First-principles data

Ca2CuO6Ru (space group C2)
functional: r2SCAN meta-GGA
average spin moment m_s per Cu site including the moments it induces: 1.5 Bohr magnetons
average spin moment m_s per Ru site including the moments it induces: 2.48 Bohr magnetons

AgF4Ni (space group Cmmm)
functional: r2SCAN meta-GGA
average spin moment m_s per Ag site including the moments it induces: 0.75 Bohr magnetons
average spin moment m_s per Ni site including the moments it induces: 1.75 Bohr magnetons

MgNi2O4 (space group I41/a)
functional: r2SCAN+U
average spin moment m_s per Ni site including the moments it induces: 1 Bohr magnetons

orthorhombic bismuth chromite
functional: r2SCAN meta-GGA
average spin moment m_s per Cr site including the moments it induces: 2.94 Bohr magnetons

AsCu2FeO6 (space group P1)
functional: r2SCAN+U
average spin moment m_s per Fe site including the moments it induces: 5 Bohr magnetons

CrRbTe2 (space group R3m)
functional: r2SCAN+rVV10
average spin moment m_s per Cr site including the moments it induces: 3 Bohr magnetons

AlCrFeTi (space group F-43m)
functional: r2SCAN meta-GGA
average spin moment m_s per Cr site including the moments it induces: 2.99 Bohr magnetons

alpha-MnS (space group Fm-3m)
functional: r2SCAN meta-GGA
average spin moment m_s per Mn site including the moments it induces: 4.81 Bohr magnetons

SrVO(PO4) (space group C2/c)
functional: r2SCAN+U
average spin moment m_s per V site including the moments it induces: 2 Bohr magnetons

Cl9Cs3Ti2 (space group P6_3/mmc)
functional: r2SCAN+U+rVV10
average spin moment m_s per Ti site including the moments it induces: 1 Bohr magnetons

Al8Cr4Tb (space group I4/mmm)
functional: r2SCAN meta-GGA
average spin moment m_s per Cr site including the moments it induces: 2.99 Bohr magnetons

MgVB4 (space group P6/mmm)
functional: r2SCAN meta-GGA
remark: With all its spins parallel, the crystal lies 41 meV per spin above this order in r2SCAN, which is far less than in the model. So its spins don't follow the model, and none of these values can be relied on
average spin moment m_s per V site including the moments it induces: 0.93 Bohr magnetons

H2I2Mn (space group C2/m)
functional: r2SCAN+U+rVV10
average spin moment m_s per Mn site including the moments it induces: 5 Bohr magnetons

V2WS6 (space group C2/m)
functional: r2SCAN meta-GGA
average spin moment m_s per V site including the moments it induces: 0.76 Bohr magnetons

HfMnO6Ti (space group P4_2nm)
functional: r2SCAN+U
average spin moment m_s per Mn site including the moments it induces: 3 Bohr magnetons

Co3NiTi2 (space group R-3m)
functional: r2SCAN meta-GGA
average spin moment m_s per Co site including the moments it induces: 0.93 Bohr magnetons

Cl9Cu2K3V (space group P-3m1)
functional: r2SCAN meta-GGA
average spin moment m_s per V site including the moments it induces: 3 Bohr magnetons

CoRu2V (space group P4/mmm)
functional: r2SCAN meta-GGA
average spin moment m_s per Co site including the moments it induces: 1.09 Bohr magnetons

TlEuCl3 (space group Cmcm)
functional: r2SCAN+U
average spin moment m_s per Eu site including the moments it induces: 6.97 Bohr magnetons

CoGeSm (space group Pnma)
functional: r2SCAN meta-GGA
average spin moment m_s per Co site including the moments it induces: 1.23 Bohr magnetons

C10H14MnN4O8 (space group P-1)
functional: r2SCAN+rVV10
average spin moment m_s per Mn site including the moments it induces: 5 Bohr magnetons

EuCuSn2 (space group Cmcm)
functional: r2SCAN+U
average spin moment m_s per Eu site including the moments it induces: 7.09 Bohr magnetons

Mn2SnS4 (space group Cmmm)
functional: r2SCAN meta-GGA
average spin moment m_s per Mn site including the moments it induces: 4.84 Bohr magnetons

Cl6CrLiPb (space group P-31c)
functional: r2SCAN+U
average spin moment m_s per Cr site including the moments it induces: 3 Bohr magnetons